{"compound": "Pt5SSe4Te5", "space_group": "#156", "system": "+1% (0001) biaxial strain", "method": "LDA", "D(E) averaged from about 0.4 eV below to about 0.4 eV above E_F [states/eV per atom]": 0.370}